Computed values

cubic NbS₄Tl₃ (No. 217), free holes
functional: HSE06 + spin-orbit coupling
thermopower at 900 K for a doping level of 1e+18 cm⁻³: 775 μV/K
thermopower at 900 K for a doping level of 1e+19 cm⁻³: 576 μV/K
thermopower at 900 K for a doping level of 1e+20 cm⁻³: 378 μV/K
thermopower at 900 K for a doping level of 1e+21 cm⁻³: 184 μV/K

trigonal S₄Se₂W₃ (No. 156), CB electrons
functional: r2SCAN + spin-orbit coupling
remark: The undoped crystal's own electrons and holes change the coefficient by 10 μV/K or more up to 10¹⁸ per cm³ at 900 K, and the second set's often at heavier doping and lower temperature too. Those values hang on the gap, and on giving electrons and holes the same relaxation time. r2SCAN usually makes a gap too narrow. HSE06 gives these bands a gap of 1.06 eV
thermopower at 900 K for a doping level of 1e+18 cm⁻³: -421 μV/K
thermopower at 900 K for a doping level of 1e+19 cm⁻³: -471 μV/K
thermopower at 900 K for a doping level of 1e+20 cm⁻³: -284 μV/K
thermopower at 900 K for a doping level of 1e+21 cm⁻³: -124 μV/K

NaSr3Be3(BO3)3F4 (R3m), electrons
functional: r2SCAN + spin-orbit coupling
thermopower at 900 K for a doping level of 1e+18 cm⁻³: -556 μV/K
thermopower at 900 K for a doping level of 1e+19 cm⁻³: -360 μV/K
thermopower at 900 K for a doping level of 1e+20 cm⁻³: -174 μV/K

trigonal Ba₃Bi₂O₉Sr (No. 164), free holes
functional: r2SCAN + spin-orbit coupling
remark: The undoped crystal's own electrons and holes change the coefficient by 10 μV/K or more up to 10¹⁸ per cm³ at 600 K and up to 10²⁰ at 900 K, and the second set's often at heavier doping and lower temperature too. Those values, of which some even have their sign reversed, hang on the gap, and on giving electrons and holes the same relaxation time. r2SCAN usually makes a gap too narrow
thermopower at 900 K for a doping level of 1e+18 cm⁻³: -269 μV/K
thermopower at 900 K for a doping level of 1e+19 cm⁻³: 104 μV/K
thermopower at 900 K for a doping level of 1e+20 cm⁻³: 445 μV/K
thermopower at 900 K for a doping level of 1e+21 cm⁻³: 260 μV/K

orthorhombic CaMg₃O₄ (No. 47), free holes
functional: HSE06 + spin-orbit coupling
thermopower at 900 K for a doping level of 1e+18 cm⁻³: 805 μV/K
thermopower at 900 K for a doping level of 1e+19 cm⁻³: 607 μV/K
thermopower at 900 K for a doping level of 1e+20 cm⁻³: 410 μV/K
thermopower at 900 K for a doping level of 1e+21 cm⁻³: 225 μV/K

triclinic Bi₃O₇Ta (No. 2), free holes
functional: r2SCAN + spin-orbit coupling
thermopower at 900 K for a doping level of 1e+18 cm⁻³: 737 μV/K
thermopower at 900 K for a doping level of 1e+19 cm⁻³: 539 μV/K
thermopower at 900 K for a doping level of 1e+20 cm⁻³: 342 μV/K
thermopower at 900 K for a doping level of 1e+21 cm⁻³: 150 μV/K

cubic potassium fluoride (KF) (No. 225), CB electrons
functional: HSE06 + spin-orbit coupling
thermopower at 900 K for a doping level of 1e+18 cm⁻³: -558 μV/K
thermopower at 900 K for a doping level of 1e+19 cm⁻³: -361 μV/K
thermopower at 900 K for a doping level of 1e+20 cm⁻³: -175 μV/K

Tb2SnS5 (Pbam), electrons
functional: HSE06
thermopower at 900 K for a doping level of 1e+18 cm⁻³: -482 μV/K
thermopower at 900 K for a doping level of 1e+19 cm⁻³: -308 μV/K
thermopower at 900 K for a doping level of 1e+20 cm⁻³: -150 μV/K

orthorhombic AlLa₃MgO₈Sr (No. 38), free holes
functional: r2SCAN + spin-orbit coupling
thermopower at 900 K for a doping level of 1e+18 cm⁻³: 823 μV/K
thermopower at 900 K for a doping level of 1e+19 cm⁻³: 625 μV/K
thermopower at 900 K for a doping level of 1e+20 cm⁻³: 427 μV/K
thermopower at 900 K for a doping level of 1e+21 cm⁻³: 233 μV/K

cubic ordered Mg₀.₂₅Hg₀.₇₅S (No. 215), free holes
functional: HSE06 + spin-orbit coupling
thermopower at 900 K for a doping level of 1e+18 cm⁻³: 751 μV/K
thermopower at 900 K for a doping level of 1e+19 cm⁻³: 554 μV/K
thermopower at 900 K for a doping level of 1e+20 cm⁻³: 356 μV/K
thermopower at 900 K for a doping level of 1e+21 cm⁻³: 169 μV/K

monoclinic magnesium metaphosphate (MgP₂O₆) (No. 15), CB electrons
functional: HSE06 + spin-orbit coupling
thermopower at 900 K for a doping level of 1e+18 cm⁻³: -549 μV/K
thermopower at 900 K for a doping level of 1e+19 cm⁻³: -352 μV/K
thermopower at 900 K for a doping level of 1e+20 cm⁻³: -168 μV/K

KMgP3O9 (P-6c2), holes
functional: r2SCAN + spin-orbit coupling
thermopower at 900 K for a doping level of 1e+18 cm⁻³: 795 μV/K
thermopower at 900 K for a doping level of 1e+19 cm⁻³: 597 μV/K
thermopower at 900 K for a doping level of 1e+20 cm⁻³: 398 μV/K
thermopower at 900 K for a doping level of 1e+21 cm⁻³: 200 μV/K

rhombohedral Nb₃O₆Ti (No. 148), CB electrons
functional: r2SCAN+U + spin-orbit coupling
remark: The undoped crystal's own electrons and holes change the coefficient by 10 μV/K or more up to 10¹⁸ per cm³ at 600 K and up to 10²⁰ at 900 K, and the second set's often at heavier doping and lower temperature too. Those values, of which some even have their sign reversed, hang on the gap, and on giving electrons and holes the same relaxation time. HSE06 gives these bands a gap of 1.36 eV
thermopower at 900 K for a doping level of 1e+18 cm⁻³: 79 μV/K
thermopower at 900 K for a doping level of 1e+19 cm⁻³: -101 μV/K
thermopower at 900 K for a doping level of 1e+20 cm⁻³: -361 μV/K
thermopower at 900 K for a doping level of 1e+21 cm⁻³: -178 μV/K

orthorhombic C₄H₇InO₅ (No. 63), free holes
functional: r2SCAN + spin-orbit coupling
thermopower at 900 K for a doping level of 1e+18 cm⁻³: 784 μV/K
thermopower at 900 K for a doping level of 1e+19 cm⁻³: 585 μV/K
thermopower at 900 K for a doping level of 1e+20 cm⁻³: 387 μV/K
thermopower at 900 K for a doping level of 1e+21 cm⁻³: 189 μV/K

CsCl-type caesium auride, CB electrons
functional: r2SCAN + spin-orbit coupling
thermopower at 900 K for a doping level of 1e+18 cm⁻³: -585 μV/K
thermopower at 900 K for a doping level of 1e+19 cm⁻³: -388 μV/K
thermopower at 900 K for a doping level of 1e+20 cm⁻³: -202 μV/K
thermopower at 900 K for a doping level of 1e+21 cm⁻³: -75 μV/K

ZnPtF6 (R-3), holes
functional: HSE06 + spin-orbit coupling
remark: The holes are so heavy that they may hop rather than move in bands, which the calculation assumes
thermopower at 900 K for a doping level of 1e+18 cm⁻³: 860 μV/K
thermopower at 900 K for a doping level of 1e+19 cm⁻³: 661 μV/K
thermopower at 900 K for a doping level of 1e+20 cm⁻³: 462 μV/K
thermopower at 900 K for a doping level of 1e+21 cm⁻³: 260 μV/K